DFT results

B3LYP-D4/C-PCM predicts that the first intermediate in the aqueous cleavage of the Si-B bond of SiF3-BH3⁻ (a cluster model of boron-doped silicon) by F⁻ (3 further explicit waters, etchant at 1 mol/L, associative path; at this point: adduct) (remark: continuum solvation is poor at so high a charge) has an internuclear distance of the scissile Si–B bond to the leaving group of 2.000 angstrom, a Si–O bond distance (new bond) of 1.740 angstrom and a new bond–leaving group bond angle of 127 deg.